Calculated properties

When C on O's site next to Ge on Si's site in alpha-quartz SiO2 (P3221) (charge -1, spin 1/2, about C1 symmetry, nucleus: O with 2 Si at 1.61 to 1.62 Å, 3.53 Å from the atom with the most spin) is calculated with PBEsol on HSE06 geometries, the ¹⁷O isotropic hyperfine coupling constant is -3.30 MHz, the ¹⁷O dipolar hyperfine coupling T (A∥ = a_iso + 2T) is -0.69 MHz, the CQ(¹⁷O) is -5.32 MHz and the net spin within the atom's Voronoi cell is 0.010 electrons.